DFT results

When the neutral complex [Ge(C6H4O2)(OH)2(H2O)] in water (trigonal bipyramidal, singlet, ligand bound by 2 phenolic O; ligand, in any protonation state: catecholate) is calculated with B3LYP-D4/C-PCM with 12 explicit outer waters, the mean bond length from Ge to the ligand's phenolic O is 1.877 Å, the average Ge–OH bond length is 1.790 Å, the Ge–water bond distance (avg.) is 1.976 Å, the total number of HBs donated to the outer solvating waters is 4 and the number of solute–outer water hydrogen bonds with the solute as acceptor is 5.